When La-123 in Pmmm (ε_[001] = -3%, uniaxial) is calculated with DFT (PBE), the average volume per atom is 14.1 A^3/atom.